Simulation summary

| crystal | functional | remark | hopping rate per path in the easiest direction at 25 °C [s⁻¹] | hopping rate per path in the easiest direction at 100 °C [s⁻¹] | hopping rate per path in the easiest direction at 250 °C [s⁻¹] | hopping rate per path in the easiest direction at 400 °C [s⁻¹] |
|---|---|---|---|---|---|---|
| lone Na ad-atom on Cu(100) | transition-state theory on r2SCAN+rVV10 | this method missed its lab check on barriers; only a scale, as the barrier is under 3 kT | 9.7e+10 | 1.8e+11 | 3.5e+11 | 5e+11 |
| single adsorbed Ru atom on Ru(0001) surface-alloyed with Si to 25% of the top layer | transition-state theory on PBEsol | not checked against measurements; the added element's arrangement is assumed | 2.7e-05 | 0.074 | 630 | 95000 |
| W adatom on W(110), 1.5% biaxial compression | transition-state theory on RPBE with r2SCAN+rVV10's prefactor | not checked against measurements | 0.00080 | 0.95 | 3100 | 270000 |
| isolated Mo adatom on a pseudomorphic Cu monolayer on Co(0001) | transition-state theory on RPBE | not checked against measurements; the added element's arrangement is assumed; only a scale, as the barrier is under 3 kT | 6.4e+11 | 7.3e+11 | 8.5e+11 | 9.2e+11 |